Crystal & Space group & System & Method & Remark & Result \\
\hline
β-silicon nitride & P6$_{3}$/m & neutral antisite N on the Si sublattice (NSi), 28-atom cell & PBE & - & average outward relaxation of the first-neighbor shell around the defect -0.025 Å; maximum host-atom displacement Δr$_{max}$ 0.229 Å \\
monoclinic Bi$_{4}$AsTe$_{2}$Se$_{2}$Br & Cm & - & HSE06 & doubtful: it includes the strain energy of another functional's geometry & formation energy referenced to the C2/m phases of Bi$_{4}$AsTe$_{4}$Br and Bi$_{4}$AsSe$_{4}$Br -5.562 meV per atom \\